{"compound": "monoclinic Nb₃CN₂(110) surface", "space_group": "P2₁, monoclinic", "system": "8.8 Å film", "method": "TASK", "workfunction [eV]": 3.18}
{"compound": "Ni₂InGa₂", "system": "(101̄0) surface slab, about 11 Å thick (on the ordered crystal's own axes), with Al for the outermost Ga", "method": "hybrid DFT (HSE06)", "remark": "doubtful", "workfunction [eV]": 4.72}
{"compound": "trigonal TiTa₆Nb₂(112̄0) surface", "space_group": "P3̄m1, trigonal", "system": "9.2 Å film", "method": "HSEsol", "workfunction [eV]": 4.97}
{"compound": "tetragonal Sc₂IrPt(110) surface", "space_group": "P4/mmm, tetragonal", "system": "4.5 Å film", "method": "r2SCAN+SOC", "workfunction [eV]": 3.73}
{"compound": "AuGa", "system": "(101̄0) surface slab, about 10 Å thick", "method": "vdW-DF-cx", "workfunction [eV]": 4.16}
{"compound": "Pt6Cu5Sb", "system": "(001) film, about 12 Å thick (on the ordered crystal's own axes), with Au for the outermost Cu", "method": "hybrid DFT (HSE06)", "workfunction [eV]": 5.40}
{"compound": "tetragonal Mg₂ScZn(110) surface", "space_group": "P4mm, tetragonal", "system": "8.9 Å film", "method": "DFT-PBEsol", "workfunction [eV]": 3.66}
{"compound": "Pd₂AuCuSn₄", "system": "(101̄0) surface slab, about 11 Å thick, with Pb for the outermost Sn", "method": "HISS+SOC", "workfunction [eV]": 4.10}
{"compound": "monoclinic Ag₃Zn₃Al₂(010) surface", "space_group": "C2/m, monoclinic", "system": "6.9 Å film", "method": "DFT-PBEsol", "workfunction [eV]": 4.56}
{"compound": "rhombohedral La₂FeSnO₆(112̄0) surface", "space_group": "R3̄, rhombohedral", "system": "11.6 Å film", "method": "DFT-PBEsol", "remark": "not the ground state", "workfunction [eV]": 3.98}
{"compound": "rhombohedral Sc₄Au₃Sn(101̄0) surface", "space_group": "R3̄m, rhombohedral", "system": "5.6 Å film", "method": "hybrid DFT (HSE06)", "workfunction [eV]": 3.83}
{"compound": "rhombohedral SrMg₂Zn₂In₂(112̄0) surface", "space_group": "R3̄m, rhombohedral", "system": "11.5 Å film", "method": "hybrid DFT (HSE06)", "workfunction [eV]": 3.73}
{"compound": "ScMoC₂", "system": "(112̄0) surface slab, about 8 Å thick (on the ordered crystal's own axes), with Lu for the outermost Sc", "method": "hybrid DFT (HSE06)", "remark": "doubtful", "workfunction [eV]": 3.42}
{"compound": "monoclinic HfZrTaS₆", "space_group": "Cm, monoclinic", "system": "freestanding sheet, 2 layers", "method": "HSE06+D3(BJ)", "remark": "doubtful", "workfunction [eV]": 5.26}
{"compound": "monoclinic Ag₂InSe₂S(010) surface", "space_group": "Cc, monoclinic", "system": "6.2 Å film", "method": "DFT (r2SCAN)", "workfunction [eV]": 5.93}
{"compound": "MoTe2", "system": "Nb substituting for Mo in a sheet, 1 in 12", "method": "r2SCAN+D3(BJ)-ATM", "workfunction [eV]": 5.12}
{"compound": "tetragonal MgZrSb(001) surface", "space_group": "P4/nmm, tetragonal", "system": "14.7 Å film", "method": "WC", "workfunction [eV]": 3.75}
{"compound": "trigonal Ta₂Nb₂CN(112̄0) surface", "space_group": "P3m1, trigonal", "system": "4.7 Å film", "method": "DFT-PBEsol", "workfunction [eV]": 3.59}
{"compound": "hexagonal Sc₃RhAl₃Sn₂(101̄0) surface", "space_group": "P6̄2m, hexagonal", "system": "12.0 Å film", "method": "optB86b-vdW", "workfunction [eV]": 3.82}
{"compound": "tetragonal Co₂PtNi(100) surface", "space_group": "I4/mmm, tetragonal", "system": "5.4 Å film", "method": "DFT-PBEsol", "workfunction [eV]": 5.04}
{"compound": "tetragonal BaSr(110) surface", "space_group": "I4₁/amd, tetragonal", "system": "10.1 Å film", "method": "hybrid DFT (HSE06)", "workfunction [eV]": 2.40}
{"compound": "orthorhombic Cu₂GeTe₃(010) surface", "space_group": "Imm2, orthorhombic", "system": "18.8 Å film", "method": "DFT (r2SCAN)", "workfunction [eV]": 4.69}
{"compound": "tetragonal CeRuSi₃(100) surface", "space_group": "I4mm, tetragonal", "system": "10.4 Å film", "method": "DFT (r2SCAN)", "workfunction [eV]": 4.09}
{"compound": "triclinic CuZn₂P₂O₈(001) surface", "space_group": "P1̄, triclinic", "system": "18.4 Å film", "method": "vdW-DF-C09", "remark": "doubtful", "workfunction [eV]": 6.63}